{"compound": "AgGaTe2", "space_group": "Aem2, no. 39", "method": "PBEsol", "energy relative to the I-42d ordering [meV per atom]": 30.19}
{"compound": "ZnSnP2", "space_group": "Fdd2", "system": "I-4 order", "method": "PW91", "remark": "doubtful: it includes the strain energy of another functional's geometry", "energy relative to the I-42d ordering [meV per atom]": 0.007}
{"compound": "CuGaS2", "space_group": "Ama2, no. 40", "method": "LAK", "remark": "doubtful: it includes the strain energy of another functional's geometry", "energy relative to the I-42d ordering [meV per atom]": 55.68}
{"compound": "ZnSiP2", "space_group": "Pmm2", "method": "revPBE", "energy relative to the I-42d ordering [meV per atom]": 51.88}